Calculated properties

otherwise H-passivated C(111) diamond surface, reaction H(g) + SiH3* → SiH2* + H2(g) (abstraction by a radical) at a surface C atom, a neighbouring C bears H, 0.88 nm² cell by HSE06-D3(BJ)//r2SCAN+rVV10 (remark: r2SCAN+rVV10 missed its lab check on barriers) => ΔE‡ (from the adsorbed state) -0.02 eV, TS energy vs. separated reactants -0.01 eV, ΔE‡_rev (adsorbed products) 0.75 eV, overall kinetic barrier for reaction and desorption (largest cumulative climb between any state and a later one) 0.06 eV
near-interface O vacancy in polar-face SiO2/4H-SiC interface model 3, 0.8 Å into the amorphous SiO2 from interface 1, the Si face, (0001), of 4H-SiC against SiO2, at a site bonded to 2 Si by HSE06 (remark: one site in one model) => total spin magnetic moment (q = +2) 0.00 μ_B, shortest distance between Si atoms on opposite sides of the vacancy, charge state +2 3.59 angstrom
Zr (space group #194), vacancy-mediated Ge diffusion, on Zr's site, paired with a vacancy of Zr by r²SCAN => magnetic moment of Ge in the lowest-energy state 0 μ_B, relaxation volume in the lowest-energy state -23.2 Å3, minimum Ge-Zr distance in the ground state 3.02 angstrom
alpha-quartz SiO2 (space group #154), substitutional Tc impurity at the Si site (TcSi), net spin 1 μB at charge +2 and 2 μB at charge +1 by HSE06 => generalised configuration coordinate offset ΔQ between the +2 and +1 charge states 2.20 amu^½ Å, peak atomic displacement for the +2/+1 charge-state pair 0.26 angstrom
bare GaN(10-10), ordered monolayer of the thiol C4H10S (R-SH → RS* + H*, R = butyl, H* on a surface anion), 4.06 molecules per nm², 2 per cell by rev-vdW-DF2 (remark: this kind of calculation missed its lab check) => molecular layer thickness, taken as the vertical distance from the uncoated surface's top atom to the layer's top atom, H not counted 5.6 angstrom
N2* on PF3-precovered Ru(0001), 2.9 PF3 nm⁻², 1.02 nm² cell by rev-vdW-DF2 => shortest adsorbate-to-substrate N–Ru bond distance 1.98 angstrom, N–N bond length in the adsorbate 1.12 angstrom
N/F anion-site codoped P21/c monoclinic Hf0.5Zr0.5O2 at 1.56% and 1.56% of anion sites respectively, stress-free, one quasi-random Hf16Zr16O62NF cell by HSE06 on r2SCAN+rVV10 geometries (remark: not checked against measurements) => highest occupied energy level vs. that of the polar Pca2_1 polymorph, aligned on the anions 0.00 eV, conduction-band offset relative to the polar Pca21 phase (anion-aligned) -0.27 eV
rhombohedral Sb2Te3 (space group #166), interstitial As atom (As(i)), in the growth that favours it most, with chemical potentials relative to the elements of 0 eV for As by r2SCAN+rVV10 with HSE06 band edges (remark: an unsure finite-size correction; a lower state may be missing; not checked against measurements) => charge-state +3 formation energy (E_F at the VB maximum) 1.45 eV, charge-state +1 formation energy (E_F at the VB maximum) 1.75 eV, charge-state 0 formation energy (E_F at the VB maximum) 1.92 eV